When a neutral missing Zn atom in tetragonal MgZnO2 (P-4m2, tetragonal) (32-site supercell, all Δμ = 0 relative to the elemental phases) is calculated with r2SCAN meta-GGA, the formation energy is 6.60 eV. We ran WC on a neutral missing C atom (site 2 of 3) in trigonal SnSi4C3Ge2 (P3m1, trigonal) (30-site supercell, all Δμ = 0 relative to the elemental phases) (remark: doubtful: it includes the strain energy of another functional's geometry) and found that its formation energy is 0.36 eV.